First-principles data

Compound; Symmetry; Theory; Result
CaPdAl2; Pnma; DFT (r2SCAN); resistivity times mean free path along worst axis 45.7 ×10⁻¹⁶ Ω m²
SnTi3H2; Ama2; DFT (r2SCAN); "resistivity times mean free path along worst axis 18.6 ×10⁻¹⁶ Ω m²; spin polarisation of current 8 %"
Ag2Ba3Ge4; C2/m; DFT (r2SCAN); "resistivity times mean free path along worst axis 85.4 ×10⁻¹⁶ Ω m²; spin polarisation of current 3 %"
In5Au2Sr; Immm; DFT (r2SCAN); resistivity times mean free path along worst axis 21.8 ×10⁻¹⁶ Ω m²
Al4CuCa2Ge2; I4/mmm; DFT (r2SCAN); resistivity times mean free path along worst axis 35.4 ×10⁻¹⁶ Ω m²
Y6ZnBi2; P-62m; r2SCAN+rVV10; "resistivity times mean free path along worst axis 108 ×10⁻¹⁶ Ω m²; spin polarisation of current 77 %"
Rh4Ni3V2; C2/m; DFT (r2SCAN); "resistivity times mean free path along worst axis 12.6 ×10⁻¹⁶ Ω m²; spin polarisation of current -4 %"
PtPdNb; Imm2; DFT (r2SCAN); resistivity times mean free path along worst axis 18.7 ×10⁻¹⁶ Ω m²
Ga2CuBa2; C2/m; DFT (r2SCAN); resistivity times mean free path along worst axis 33.8 ×10⁻¹⁶ Ω m²
CoYSi2; P2_1/m; DFT (r2SCAN); "resistivity times mean free path along worst axis 30.8 ×10⁻¹⁶ Ω m²; spin polarisation of current 23 %"
Al3GaCa3; C2/m; DFT (r2SCAN); resistivity times mean free path along worst axis 38.0 ×10⁻¹⁶ Ω m²
Ti5Rh6Al; Immm; DFT (r2SCAN); resistivity times mean free path along worst axis 36.5 ×10⁻¹⁶ Ω m²
Sc2ZrZn6; P6/mmm; DFT (r2SCAN); "resistivity times mean free path along worst axis 18.1 ×10⁻¹⁶ Ω m²; spin polarisation of current -14 %"
ZnAu4Ba2Si3; P-4m2; DFT (r2SCAN); resistivity times mean free path along worst axis 25.4 ×10⁻¹⁶ Ω m²
La2Pd4InP3; P-4m2; DFT (r2SCAN); resistivity times mean free path along worst axis 50.7 ×10⁻¹⁶ Ω m²
ScPt9Sb2; P4/mmm; DFT (r2SCAN); resistivity times mean free path along worst axis 40.7 ×10⁻¹⁶ Ω m²
IrNi4La2Sb3; P-4m2; DFT (r2SCAN); resistivity times mean free path along worst axis 77.1 ×10⁻¹⁶ Ω m²
Au4Ag5Pd2; P2/m; DFT (r2SCAN); resistivity times mean free path along worst axis 23.3 ×10⁻¹⁶ Ω m²
MnTaSi; Pnma; DFT (r2SCAN); "resistivity times mean free path along worst axis 38.2 ×10⁻¹⁶ Ω m²; spin polarisation of current -31 %"
Bi2La3Se; Immm; r2SCAN+rVV10; resistivity times mean free path along worst axis 34.6 ×10⁻¹⁶ Ω m²
Ga3IrNi2Ti3; P-62m; DFT (r2SCAN); "resistivity times mean free path along worst axis 82.2 ×10⁻¹⁶ Ω m²; spin polarisation of current 16 %"
Mn2RuRh9; P4/mmm; DFT (r2SCAN); resistivity times mean free path along worst axis 14.8 ×10⁻¹⁶ Ω m²
BaCaAg10; Pmmm; DFT (r2SCAN); resistivity times mean free path along worst axis 20.8 ×10⁻¹⁶ Ω m²
GaCoFe14; Cmmm; DFT (r2SCAN); "resistivity times mean free path along worst axis 14.4 ×10⁻¹⁶ Ω m²; spin polarisation of current 63 %"
Mg2ZrAu3; P4/mmm; DFT (r2SCAN); resistivity times mean free path along worst axis 27.6 ×10⁻¹⁶ Ω m²
AlGa8Pt6; R-3; DFT (r2SCAN); resistivity times mean free path along worst axis 26.2 ×10⁻¹⁶ Ω m²
Zn5NbTi6; Cmmm; DFT (r2SCAN); resistivity times mean free path along worst axis 55.8 ×10⁻¹⁶ Ω m²
Pd4Ba2Ge3As; P-4m2; DFT (r2SCAN); resistivity times mean free path along worst axis 61.1 ×10⁻¹⁶ Ω m²
SnAl4Au3Ca2; P-4m2; DFT (r2SCAN); resistivity times mean free path along worst axis 22.2 ×10⁻¹⁶ Ω m²
Ag3Pt; R-3m; DFT (r2SCAN); resistivity times mean free path along worst axis 15.5 ×10⁻¹⁶ Ω m²
RuNi3Ti8; P4/mmm; DFT (r2SCAN); resistivity times mean free path along worst axis 24.1 ×10⁻¹⁶ Ω m²
Ga3Zn5Y2; Ibam; DFT (r2SCAN); resistivity times mean free path along worst axis 18.8 ×10⁻¹⁶ Ω m²